tetragonal EuGa₄ [I4/mmm] by LDA (VWN) (remark: doubtful) -> electronic DOS in a window of about ±0.2 eV centered on the Fermi energy 0.360 states/eV per atom, spin polarization P close to the Fermi level 37.26 %
trigonal In₃GaSe₃S [P3m1], -0.5% (0001) biaxial strain by PBE0@PBE -> calculated energy gap 1.83 eV
monoclinic Sn₃GeSi₂N₈ [Pm] by GLLB-SC -> calculated energy gap 2.57 eV
rhombohedral Sc₇AlN₈ [R3̄m] by PET-OMat-S (machine-learned potential) -> wavenumber of the lowest-lying optical phonon at the Brillouin zone centre (negative if imaginary) 81.58 1/cm
rhombohedral Na₃H₆TaO₇ [R3], +2.4% equibiaxial strain in (0001), other strain components zero by DFT (PBE) -> mean nearest-neighbour distance 1.471 Å, shortest center-to-vertex distance in the Na coordination polyhedron 2.357 Å, largest Na–ligand distance in the first coordination shell 2.613 Å
hexagonal SrGa₂ [P6/mmm] by MACE-MPA-0 (machine-learned potential) -> stiffness matrix element C44 28.15 GPa, polycrystalline Poisson's ratio ν (Hill average) 0.198, aggregate compressional wave velocity V_P 4.172 km/s, polycrystalline shear wave velocity 2.561 km/s, θ_D from elastic constants 283.7 K
hexagonal NbPI [P6̄m2], at 2 GPa by rev-vdW-DF2 -> (V − V_0)/V_0 -12.90 %
rhombohedral Ba₃VMnO₈ [R3m] by DFT (PBEsol) -> total magnetic moment per atom 0.15 μB/atom
InGaSe₂, 2D slab by HSE03 (remark: doubtful) -> electron affinity (EA) 4.33 eV
tetragonal AgIn [P4/mmm], Cmmm symmetry prior to relaxation by optB88-vdW -> volume per atom 21.5 Å³ per atom
TaSbS5 [I4mm] by DFT (PBEsol) -> volume per atom 32.9 Å³ per atom
NiAs-type CrSb [P63/mmc], started as P63/mmc by revPBE -> electronic DOS in a window of about ±0.4 eV centered on the Fermi energy 0.557 states/eV per atom, spin polarization P close to the Fermi level 35.83 %, maximum local spin moment 2.858 μ_B; vs measured: ordered moment 2.84 μB (for Cr, 290 K)
GeSi7C8 [P3m1] by DFT (PBEsol) -> formation enthalpy -0.19 eV/atom
Cu2CoNi [I-4m2] by PET-OMat-S (machine-learned potential) -> Voigt–Reuss–Hill shear modulus 66.18 GPa, isotropic Young's modulus in the Voigt–Reuss–Hill (VRH) scheme 176.0 GPa, stiffness matrix element C11 218.5 GPa, stiffness matrix element C12 151.8 GPa, stiffness matrix element C13 146.6 GPa, stiffness matrix element C33 225.6 GPa
rhombohedral InAlO₃ [R3c] by DFT (PBE) -> volume per atom 10.5 Å³ per atom
rhombohedral CdHfCl₆ [R3̄m] by DFT-LDA -> harmonic mean of the directional hole effective masses 3.713 m_e
BePbF4 [Pnma], at 0.5 GPa by DFT-LDA (remark: doubtful) -> harmonic mean of the directional hole effective masses 2.761 m_e
trigonal Zr₁₀AlGaPb₆ [P3̄1m] by PET-MAD-S 1.6 (machine-learned potential) -> formation enthalpy -0.50 eV/atom
trigonal GaAlAsSb [P3m1], -0.8% [0001] uniaxial strain by PET-OMAD-S (machine-learned potential) -> volume per atom 25.5 Å³ per atom
trigonal MnFe₂ [P3̄m1], -1.5% (101̄0) biaxial strain by MEAM (force field) -> E_strain 5.346 meV/atom, avg. in-plane stress (+ = tension) -4.869 GPa
AgCu3Co2Bi2 [R3m] by DFT (PBEsol) -> volume per atom 16.3 Å³ per atom
trigonal Ge₂Sb₂Te₅, -2.4% equibiaxial strain in (0001), other strain components zero by DFT-LDA -> E_strain 11.89 meV/atom, avg. in-plane stress (+ = tension) -2.801 GPa
trigonal Cd₅ZnS₆ [P3m1], +0.5% (0001) biaxial strain by HSE06 hybrid DFT -> calculated lowest direct bandgap 2.361 eV
orthorhombic SnPb₃SSe₂Te [Fmm2] by DFT (PBEsol) -> energy per atom referenced to the Pmmm atomic arrangement 6.311 meV/atom
cubic TaGe [Fm3̄m], same cell size and shape as HfGe by DFT (PBE) -> polycrystalline Poisson's ratio ν (Hill average) 0.286, aggregate compressional wave velocity V_P 3.871 km/s, polycrystalline shear wave velocity 2.118 km/s, θ_D from elastic constants 258.4 K
sulvanite Cu₃NbS₄, +1% [001] uniaxial strain by DFT (PBEsol) -> harmonic mean of the directional hole effective masses 0.757 m_e, E_strain 0.533 meV/atom, stress along the uniaxial loading direction (positive for tension) 0.990 GPa
calcite-type SrCO₃ [R3̄c], -3% [11̄00] uniaxial strain by HSE06@PBE -> calculated energy gap 6.54 eV
hexagonal Pd₆Ge₂Si [P6̄] by MACE-MPA-0 (machine-learned potential) -> compression modulus 147 GPa
Ge2HfSnO6 [P4/mmm] by HSE06@PBE -> calculated lowest direct bandgap 3.103 eV
TaNO [C2/m], +1.6% uniaxial strain along [001], other dimensions held by DFT (PBEsol) -> E_strain 4.182 meV/atom, stress along the uniaxial loading direction (positive for tension) 6.478 GPa
tetragonal InLiO [P4/mmm] by AM05 -> compression modulus 73 GPa
orthorhombic HfNiGe₂ [Pmc2₁], +1.5% equibiaxial strain in (001), other strain components zero by RPBE -> electronic DOS in a window of about ±0.2 eV centered on the Fermi energy 0.572 states/eV per atom